formula, space group, method, result
Mg4Rh7Sb6, Im-3m, r²SCAN, mean Bader atomic volume of magnesium 6.2 Å^3; mean Bader atomic volume of rhodium 20.5 Å^3; mean Bader atomic volume of antimony 23.2 Å^3
CaTi2O(PO4)2, Pnma, r2SCAN+U, mean Bader atomic volume of calcium 12.6 Å^3; mean Bader atomic volume of titanium 8.5 Å^3; mean Bader atomic volume of phosphorus 2.7 Å^3; mean Bader atomic volume of oxygen 15.3 Å^3
Ta2NbSe2S4, Cm, r2SCAN+rVV10, mean Bader atomic volume of tantalum 13.0 Å^3; mean Bader atomic volume of niobium 13.1 Å^3; mean Bader atomic volume of selenium 26.0 Å^3; mean Bader atomic volume of sulfur 23.8 Å^3
Sc6NiAg2, Amm2, r²SCAN, mean Bader atomic volume of scandium 14.8 Å^3; mean Bader atomic volume of nickel 31.1 Å^3; mean Bader atomic volume of silver 34.7 Å^3
Pb5Bi2Te2Se6, P-3m1, r2SCAN+rVV10, mean Bader atomic volume of lead 25.6 Å^3; mean Bader atomic volume of bismuth 26.2 Å^3; mean Bader atomic volume of tellurium 41.2 Å^3; mean Bader atomic volume of selenium 31.9 Å^3
cobaltkieserite (CoSO4·H2O), -, r2SCAN+U, mean Bader atomic volume of cobalt 9.2 Å^3; mean Bader atomic volume of hydrogen 1.6 Å^3; mean Bader atomic volume of sulfur 3.4 Å^3; mean Bader atomic volume of oxygen 14.6 Å^3
Na8Sb2Po, Immm, r2SCAN+rVV10, mean Bader atomic volume of sodium 11.3 Å^3; mean Bader atomic volume of antimony 72.1 Å^3; mean Bader atomic volume of polonium 72.6 Å^3
Ca2Pd6Sb, C2/m, r²SCAN, mean Bader atomic volume of calcium 13.5 Å^3; mean Bader atomic volume of palladium 20.6 Å^3; mean Bader atomic volume of antimony 20.7 Å^3